Computed values

According to PBEsol, Ga substituting for Zn (site 1 of 2) in MgCdZn4O6 (space group P3) (1 in 12) has a ΔE_sub of -0.60 eV.
At the MS1 level, Si_Ga (site 5 of 7) in Ga7AlTe4Se4 (space group P3m1, #156) (site fraction 1/21) (remark: doubtful: it includes the strain energy of another functional's geometry) shows a ΔE_sub of 1.59 eV.
According to PBEsol, Au_Zn in ZnBF5 (space group C2/c, #15) (site fraction 1/4) has a ΔE_sub of 4.92 eV.
According to PET-OMat-S (machine-learned potential), Pb_Sn (next to 2 Si and 2 Sn) in Sn4Ge3Si5 (space group Pm, #6) (site fraction 1/8) has a ΔE_sub of 0.61 eV.
At the r2SCAN+rVV10 level, Zn_Cu in Ag3CuF8 (space group R-3m, #166) (site fraction 1/4) shows a ΔE_sub of -1.82 eV.
At the PBEsol level, Y_Ba in Ba2NbIrO6 (space group Fm-3m, #225) (site fraction 1/6) shows a ΔE_sub of 1.20 eV.
At the r2SCAN+D3(BJ) level, As_S in Ag2HgSnS2Te2 (space group C2, #5) (site fraction 1/8) (remark: doubtful: it includes the strain energy of another functional's geometry) shows a ΔE_sub of 1.19 eV.
According to PET-MAD-S 1.6 (machine-learned potential), Cl_C (6-fold site) in rhombohedral Al4C3 (site fraction 1/21) has a ΔE_sub of 2.04 eV.
According to PET-OMat-S (machine-learned potential), vanadium substituting for Ti in TiCoSi (space group P-62m, #189) (site fraction 1/9) has a ΔE_sub of 0.71 eV.
At the rVV10 level, Si substituting for Sb in stibioclaudetite (SbAsO3) (space group P21/c) (1 in 8) shows a ΔE_sub of -0.72 eV.
According to r2SCAN+D3(BJ), Sc_Ta in double perovskite Sr2AlTaO6 (site fraction 1/4) has a ΔE_sub of 4.13 eV.
According to r²SCAN, Hf_Ta (site 1 of 2) in Ta3Mo13 (space group Amm2, #38) (site fraction 1/6) has a ΔE_sub of 0.33 eV.
At the optB88-vdW level, Ag_In in wurtzite InAs (site fraction 1/18) (remark: doubtful: it includes the strain energy of another functional's geometry) shows a ΔE_sub of 1.76 eV.
According to PBEsol, Ta_Sc in Sc2MoSi2 (space group P4/mbm, #127) (site fraction 1/12) has a ΔE_sub of 0.14 eV.
According to PBEsol, Ga_Sn in SnInO4 (space group I-4m2, #119) (site fraction 1/5) has a ΔE_sub of 1.88 eV.
At the PBEsol level, Pb_Te (site 4 of 5) in In7Te10 (space group R32, #155) (site fraction 1/20) shows a ΔE_sub of 1.14 eV.
According to MACE-MPA-0 (machine-learned potential), Zn_Ti in pseudobrookite MgTi2O5 (site fraction 1/12) has a ΔE_sub of 6.93 eV.
At the r2SCAN+rVV10 level, Hf_Sc in SrScSb (space group I4/mmm, #139) (site fraction 1/10) (remark: doubtful: it includes the strain energy of another functional's geometry) shows a ΔE_sub of 0.90 eV.
At the HSE06 level, Pt_Au in AuNiSb (space group F-43m, #216) (site fraction 1/8) shows a ΔE_sub of -0.45 eV.
At the optPBE-vdW level, Zn_Al (next to 3 P and 1 Sb) in Ga3AlP3Sb (space group P3m1, #156) (site fraction 1/6) (remark: doubtful: it includes the strain energy of another functional's geometry) shows a ΔE_sub of 0.32 eV.
At the r2SCAN+rVV10 level, P_S (site 2 of 4) in Mo3SnS4Se4 (space group P3m1, #156) (site fraction 1/12) shows a ΔE_sub of 1.51 eV.
At the SevenNet-0 (machine-learned potential) level, Si_Ga in Cu2GaAlO4 (space group P-3m1, #164) (site fraction 1/4) shows a ΔE_sub of -1.70 eV.
At the rVV10 level, Cd_Hg in Ca2HgSn (space group Fm-3m, #225) (site fraction 1/8) (remark: doubtful: it includes the strain energy of another functional's geometry) shows a ΔE_sub of 0.38 eV.
At the r2SCAN+SOC level, Ga_Zn in stannite-type Cu2ZnGeSe4 (site fraction 1/4) shows a ΔE_sub of 0.73 eV.
According to optB88-vdW, Y_La (site 2 of 2) in La5GaTe8 (space group I-4, #82) (site fraction 1/10) (remark: doubtful: it includes the strain energy of another functional's geometry) has a ΔE_sub of 0.69 eV.
At the AM05 level, Ir_Ru in La2RuCo3 (space group P6_3/mmc, #194) (site fraction 1/6) (remark: doubtful: it includes the strain energy of another functional's geometry) shows a ΔE_sub of -0.96 eV.
According to r2SCAN+SOC, Li substituting for As in Cu3AsS4 (space group P-43m) (1 in 8) has a ΔE_sub of -1.08 eV.
According to SevenNet-l3i5 (machine-learned potential), Ga substituting for Zn in Cu2ZnSnO4 (space group C2/m) (1 in 4) has a ΔE_sub of -0.57 eV.
At the r²SCAN level, Cu_Ru in RuNi7 (space group Fm-3m, #225) (site fraction 1/4) shows a ΔE_sub of -0.59 eV.
According to rMS-RPBEl, Cd_In in RhPdIn2 (space group P4/mmm, #123) (site fraction 1/16) (remark: doubtful: it includes the strain energy of another functional's geometry) has a ΔE_sub of 0.14 eV.
At the PBEsol level, Ge_P (site 1 of 4) in Al8P5Sb3 (space group Amm2, #38) (site fraction 1/20) shows a ΔE_sub of 1.55 eV.
According to HSE06, Ga_As in SrFe2PAs (space group I4mm, #107) (site fraction 1/5) has a ΔE_sub of 1.41 eV.